Q: What does r2SCAN+rVV10 give for Li5Ag3Sn4O12 [C2/m]?
A: The G is 36 GPa and the Young's modulus E is 97 GPa.

Q: What does r²SCAN give for K4SnF3 [I-43m]?
A: The incompressibility is 25 GPa.

Task: estimate the r²SCAN result for Zn2ScSbO6 [R3].
Answer: hydrogenic donor binding energy 18.9 meV, hydrogenic donor radius 21.2 Å and static relative permittivity εr screening a point charge 17.9

Task: estimate the HSE result for B3ON2F [Pnma].
Answer: calculated bandgap 6.35 eV

Task: estimate the r²SCAN result for the (100) surface of ZrSi (zirconium monosilicide) [P2_13].
Answer: work function φ 4.10 eV

Task: estimate the r2SCAN+rVV10 result for Mn4SnBi3 [P6_3/mmc].
Answer: heat of formation -0.04 eV per atom

Task: estimate the r²SCAN result for Ba6Mg2MnSnMo2O18 [Immm].
Answer: cell volume per atom 13.2 Å^3/atom

Task: estimate the r²SCAN result for La2OTe2 [Pmmn].
Answer: total magnetic moment per atom 0.00 Bohr magnetons per atom

Q: What does r²SCAN give for LiTiW3Si8N16 [R3m]?
A: The incompressibility is 115 GPa.

Task: estimate the r²SCAN result for K3LuF6 [Ia-3].
Answer: G 13 GPa and Young's modulus E 34 GPa

Q: What does r²SCAN give for Zr37N38 [R-3]?
A: The volumetric mass density is 7.10 g/cm3, the ΔE vs. competing phases is 9 meV/atom, the E_coh per atom is 7.16 eV per atom and the density of states at the Fermi level is 0.27 per eV per atom.

Task: estimate the r²SCAN result for Cr3Mn10Si5 [I4mm].
Answer: G 78 GPa and Young's modulus E 192 GPa

Q: What does r²SCAN give for Mg2Pt6B [Fm-3m]?
A: The incompressibility is 204 GPa.

Q: What does HSE give for SrCu2O4 [I4_1/amd]?
A: The cell volume per atom is 13.9 Å^3/atom.

Q: What does r²SCAN give for SrNd2Os3Si9 [Fmm2] (remark: 4f moments left out)?
A: The total magnetic moment per atom is 0.00 Bohr magnetons per atom.

Task: estimate the r2SCAN+rVV10 result for Cs3Zn2InBi3 [Pmmn].
Answer: cell volume per atom 37.0 Å^3/atom